Simulation summary

Calculations on amorphous Hf60Al40 oxide with r2SCAN+rVV10 (remark: a learned potential made the glass) yield a mean Born effective charge of aluminum of 3.00 e, a mean Born effective charge of hafnium of 4.83 e and a mean Born effective charge of oxygen of -2.28 e.